{"formula": "monolayer MoS2 with 11.5 × 10¹⁴ cm⁻² of adsorbed chlorine", "case": "reaction 1/2 Cl2(g) → Cl(surface), surface area of 1.40 nm² per cell", "xc": "HSE06//r2SCAN+rVV10", "remark": "not checked against measurements; a rebuilt layer, which a real surface needn't reach", "average ΔE of reaction over the coverage range from zero to the present coverage [eV]": 0.30, "mean energy of reaction for raising the coverage from 8.6 per nm² to this value [eV]": 0.09}
{"formula": "pre-fluorinated monoclinic ZrO2(-111) (rearranged, F-bearing) that has lost 3.0 O/nm² and gained 2 F in place of each lost atom", "case": "reaction O(surface) + 2 HF(g) → 2 F(surface) + H2O(g), surface area of 1.33 nm² per cell", "xc": "HSE06//r2SCAN+rVV10", "remark": "not checked against measurements; a rebuilt layer, which a real surface needn't reach", "average ΔE of reaction over the coverage range from zero to the present coverage [eV]": -1.13, "mean energy of reaction for raising the coverage from 2.3 per nm² to this value [eV]": -0.76}
{"formula": "S-adsorbed Ir(111) (θ = 7.9 S/nm², initially adsorbate-free surface)", "case": "reaction S(g) → S(surface), surface area of 0.76 nm² per cell", "xc": "RPBE//r2SCAN+rVV10", "remark": "r2SCAN+rVV10 missed its lab check", "average ΔE of reaction over the coverage range from zero to the present coverage [eV]": -4.16}
{"formula": "4H-SiC(0001), with one H on each top Si atom, after adsorbing 3.1 HF per nm²", "case": "reaction HF(g) → HF(surface, split or whole), surface area of 0.98 nm² per cell", "xc": "RPBE//r2SCAN+rVV10", "remark": "r2SCAN+rVV10 missed its lab check on metals; a rebuilt layer, which a real surface needn't reach; on the hexagonally stacked one of this polytype's two terraces", "average ΔE of reaction over the coverage range from zero to the present coverage [eV]": -0.68, "mean energy of reaction for raising the coverage from 2.0 per nm² to this value [eV]": -0.88}
{"formula": "F-adsorbed Mo(110) (θ = 10.7 F/nm², initially adsorbate-free surface)", "case": "reaction 1/2 F2(g) → F(surface), surface area of 0.84 nm² per cell", "xc": "r2SCAN+rVV10", "remark": "this method missed its lab check", "average ΔE of reaction over the coverage range from zero to the present coverage [eV]": -4.31, "mean energy of reaction for raising the coverage from 7.2 per nm² to this value [eV]": -4.17}
{"formula": "surface formed by adsorbing HF on bare GaN(10-10) at an areal density of 1.0 nm⁻²", "case": "reaction HF(g) → HF(surface, split or whole), surface area of 0.99 nm² per cell", "xc": "r2SCAN+rVV10", "remark": "not checked against measurements", "average ΔE of reaction over the coverage range from zero to the present coverage [eV]": -2.81}
{"formula": "Si(111):H, one H on each top Si atom, after substituting Br for 5.2 H per nm²", "case": "reaction H(surface) + HBr(g) → Br(surface) + H2(g), surface area of 1.15 nm² per cell", "xc": "HSE06//r2SCAN+rVV10", "remark": "r2SCAN+rVV10 missed its lab check on metals", "average ΔE of reaction over the coverage range from zero to the present coverage [eV]": -0.64, "mean energy of reaction for raising the coverage from 2.6 per nm² to this value [eV]": -0.55}
{"formula": "N-adsorbed Ru(0001) (θ = 5.3 N/nm², initially adsorbate-free surface)", "case": "reaction 1/2 N2(g) → N(surface), surface area of 0.76 nm² per cell", "xc": "rev-vdW-DF2//r2SCAN+rVV10", "remark": "r2SCAN+rVV10 missed its lab check", "average ΔE of reaction over the coverage range from zero to the present coverage [eV]": -0.93, "mean energy of reaction for raising the coverage from 4.0 per nm² to this value [eV]": -0.41}
{"formula": "initially bare Al(110), after adsorbing 17.8 F per nm²", "case": "reaction HF(g) → F(surface) + 1/2 H2(g), 0.90 nm² cell", "xc": "RPBE//r2SCAN+rVV10", "remark": "r2SCAN+rVV10 missed its lab check; a rebuilt layer, which a real surface needn't reach", "average ΔE of reaction over the coverage range from zero to the present coverage [eV]": -1.53}
{"formula": "Cl-adsorbed Cu(110) (θ = 5.6 Cl/nm², initially adsorbate-free surface)", "case": "reaction 1/2 Cl2(g) → Cl(surface), surface area of 0.72 nm² per cell", "xc": "r2SCAN+rVV10", "remark": "this method missed its lab check", "average ΔE of reaction over the coverage range from zero to the present coverage [eV]": -2.57, "mean energy of reaction for raising the coverage from 2.8 per nm² to this value [eV]": -2.59}
{"formula": "clean C(100)-(2×1) surface of diamond, with symmetric dimers, after uptake of 23.7 O atoms/nm²", "case": "reaction H2O(g) → O(surface) + H2(g), surface area of 1.01 nm² per cell", "xc": "RPBE//r2SCAN+rVV10", "remark": "r2SCAN+rVV10 missed its lab check on metals; a rebuilt layer, which a real surface needn't reach; r2SCAN+rVV10's magnetism here may be an artefact", "average ΔE of reaction over the coverage range from zero to the present coverage [eV]": 0.26}
{"formula": "Si0.5Ge0.5(100)-(2×1), with one H on each dimer atom, after adsorbing 1.6 HF per nm²", "case": "reaction HF(g) → HF(surface, split or whole), 1.23 nm² cell", "xc": "HSE06//r2SCAN+rVV10", "remark": "r2SCAN+rVV10 missed its lab check on metals; a rebuilt layer, which a real surface needn't reach; one random arrangement of the alloy", "average ΔE of reaction over the coverage range from zero to the present coverage [eV]": -1.04, "mean energy of reaction for raising the coverage from 0.8 per nm² to this value [eV]": -1.18}
{"formula": "InGaZnO4 (amorphous, OH-terminated, rearranged) with Cl substituted for OH at an areal density of 6.9 nm⁻²", "case": "reaction OH(surface) + 1/2 Cl2(g) → Cl(surface) + 1/2 O2(g) + 1/2 H2(g), surface area of 1.16 nm² per cell", "xc": "RPBE//r2SCAN+rVV10", "remark": "not checked against measurements; a rebuilt layer, which a real surface needn't reach; one patch of a glass that a learned potential made", "average ΔE of reaction over the coverage range from zero to the present coverage [eV]": 1.17}
{"formula": "hydroxylated monoclinic HfO2 (001) slab, 7.6 bridging OH per nm², 0.9 OH per nm² replaced by Br", "case": "reaction OH(surface) + 1/2 Br2(g) → Br(surface) + 1/2 O2(g) + 1/2 H2(g), surface area of 1.05 nm² per cell", "xc": "HSE06//r2SCAN+rVV10", "remark": "not checked against measurements", "average ΔE of reaction over the coverage range from zero to the present coverage [eV]": 2.01}
{"formula": "initially bare InP(110), after adsorbing 8.2 HBr per nm²", "case": "reaction HBr(g) → HBr(surface, split or whole), 1.47 nm² cell", "xc": "RPBE//r2SCAN+rVV10", "remark": "r2SCAN+rVV10 missed its lab check on metals; a rebuilt layer, which a real surface needn't reach", "average ΔE of reaction over the coverage range from zero to the present coverage [eV]": -0.85, "mean energy of reaction for raising the coverage from 6.1 per nm² to this value [eV]": -0.63}
{"formula": "initially clean Ge(100)-p(2×2) with buckled dimers after adsorption of 12.5 F atoms per nm²", "case": "reaction F(g) → F(surface), surface area of 1.28 nm² per cell", "xc": "rev-vdW-DF2//r2SCAN+rVV10", "remark": "r2SCAN+rVV10 missed its lab check on metals; a rebuilt layer, which a real surface needn't reach", "average ΔE of reaction over the coverage range from zero to the present coverage [eV]": -4.50}
{"formula": "surface of amorphous Al2O3, initially clean, with HCl adsorbed at an areal density of 5.4 nm⁻²", "case": "reaction HCl(g) → HCl(surface, split or whole), surface area of 1.11 nm² per cell", "xc": "RPBE//r2SCAN+rVV10", "remark": "not checked against measurements; a rebuilt layer, which a real surface needn't reach; one patch of a glass that a learned potential made", "average ΔE of reaction over the coverage range from zero to the present coverage [eV]": -0.97, "mean energy of reaction for raising the coverage from 2.7 per nm² to this value [eV]": -0.47}
{"formula": "N-adsorbed Ni(100) (θ = 8.3 N/nm², initially adsorbate-free surface)", "case": "reaction 1/2 N2(g) → N(surface), surface area of 0.96 nm² per cell", "xc": "RPBE//r2SCAN+rVV10", "remark": "r2SCAN+rVV10 missed its lab check; its electronic state is in doubt", "average ΔE of reaction over the coverage range from zero to the present coverage [eV]": -0.35, "mean energy of reaction for raising the coverage from 4.2 per nm² to this value [eV]": -0.13}
{"formula": "AlN(10-10), with one NH2 on each top Al and one H on each top N, after replacing 6.5 NH2 per nm² by Cl", "case": "reaction NH2(surface) + HCl(g) → Cl(surface) + NH3(g), surface area of 0.93 nm² per cell", "xc": "(RPA+rSE)@PBEsol//r2SCAN+rVV10", "remark": "not checked against measurements", "average ΔE of reaction over the coverage range from zero to the present coverage [eV]": -0.80}
{"formula": "I-adsorbed Pt(111) (θ = 3.7 I/nm², initially adsorbate-free surface)", "case": "reaction 1/2 I2(g) → I(surface), surface area of 0.80 nm² per cell", "xc": "r2SCAN+rVV10", "remark": "this method missed its lab check; r2SCAN+rVV10's magnetism here may be an artefact", "average ΔE of reaction over the coverage range from zero to the present coverage [eV]": -1.93, "mean energy of reaction for raising the coverage from 1.2 per nm² to this value [eV]": -1.86}
{"formula": "surface formed by adsorbing HBr on bare MgO(100) at an areal density of 2.8 nm⁻²", "case": "reaction HBr(g) → HBr(surface, split or whole), surface area of 1.41 nm² per cell", "xc": "r2SCAN+rVV10", "remark": "not checked against measurements; a rebuilt layer, which a real surface needn't reach", "average ΔE of reaction over the coverage range from zero to the present coverage [eV]": -1.47, "mean energy of reaction for raising the coverage from 0.7 per nm² to this value [eV]": -1.46}
{"formula": "hydroxylated β-Ga2O3(010) (terminal OH: 5.8 nm⁻², bridging OH: 5.8 nm⁻²) after 11.6 OH → F substitutions per nm²", "case": "reaction OH(surface) + 1/2 F2(g) → F(surface) + 1/2 O2(g) + 1/2 H2(g), surface area of 1.37 nm² per cell", "xc": "rev-vdW-DF2//r2SCAN+rVV10", "remark": "not checked against measurements; a rebuilt layer, which a real surface needn't reach", "average ΔE of reaction over the coverage range from zero to the present coverage [eV]": -0.36}
{"formula": "rearranged form of bare C54-TiSi2(001), after adsorbing 3.8 Cl per nm²", "case": "reaction Cl(g) → Cl(surface), 1.57 nm² cell", "xc": "RPBE//r2SCAN+rVV10", "remark": "not checked against measurements; a rebuilt layer, which a real surface needn't reach", "average ΔE of reaction over the coverage range from zero to the present coverage [eV]": -3.62}
{"formula": "rearranged form of hydroxylated hexagonal La2O3(0001), with OH, after adsorbing 1.7 HCl per nm²", "case": "reaction HCl(g) → HCl(surface, split or whole), 1.20 nm² cell", "xc": "HSE06//r2SCAN+rVV10", "remark": "not checked against measurements; a rebuilt layer, which a real surface needn't reach", "average ΔE of reaction over the coverage range from zero to the present coverage [eV]": -2.10, "mean energy of reaction for raising the coverage from 0.8 per nm² to this value [eV]": -1.91}